r²SCAN predicts that a free-standing wire, 0.97 nm across and running along [101̄0], of hexagonal tantalum disilicide [P6₂22, #180] (Ta₁₄Si₂₈ per period, 42 atoms in total) (remark: partly reconstructed from the ideal cut) has a mean relative bond-length change Δd/d_0 on relaxing the ideal bulk-truncated structure of -0.6 % and a greatest width of the nanowire between atomic centres of 8.5 angstrom.
r²SCAN predicts that a free-standing wire, 1.36 nm across and running along [010], of orthorhombic palladium monosilicide [Pnma, #62] (Pd₁₇Si₁₇ per period, 34 atoms in total) has a mean relative bond-length change Δd/d_0 on relaxing the ideal bulk-truncated structure of -1.1 % and a greatest width of the nanowire between atomic centres of 12.8 angstrom.
r²SCAN gives a free-standing 0.63 nm diameter [110] nanowire of Ru2Al3 [I4/mmm] (10 atoms per repeat, as Al6Ru4) (remark: magnetic here, unlike the bulk, perhaps spuriously) a mean relative bond-length change Δd/d_0 on relaxing the ideal bulk-truncated structure of -2.4 % and a greatest width of the nanowire between atomic centres of 5.7 angstrom.
r²SCAN gives a free-standing wire, 1.59 nm across and running along [0001], of hexagonal tungsten carbide [P6̄m2, #187] (W₂₇C₂₇ per period, 54 atoms in total) (remark: magnetic here, unlike the bulk, perhaps spuriously) a mean relative bond-length change Δd/d_0 on relaxing the ideal bulk-truncated structure of -1.3 % and a greatest width of the nanowire between atomic centres of 14.4 angstrom.
r²SCAN gives a free-standing wire, 0.6 nm across and running along [110], of cubic hafnium nitride [Fm3̄m, #225] (Hf₄N₄ per period, 8 atoms in total) (remark: magnetic here, unlike the bulk, perhaps spuriously) a mean relative bond-length change Δd/d_0 on relaxing the ideal bulk-truncated structure of -4.5 % and a greatest width of the nanowire between atomic centres of 5.0 angstrom.
r²SCAN predicts that a free-standing wire, 0.58 nm across and running along [001], of orthorhombic hafnium disilicide [Cmcm, #63] (Hf₂Si₄ per period, 6 atoms in total) has a mean relative bond-length change Δd/d_0 on relaxing the ideal bulk-truncated structure of -1.1 % and a greatest width of the nanowire between atomic centres of 4.2 angstrom.
r²SCAN predicts that a free-standing 1.35 nm diameter [2-1-10] nanowire of Al3Ir [P63/mmc] (40 atoms per repeat, as Al30Ir10) has a mean relative bond-length change Δd/d_0 on relaxing the ideal bulk-truncated structure of -0.5 % and a greatest width of the nanowire between atomic centres of 12.6 angstrom.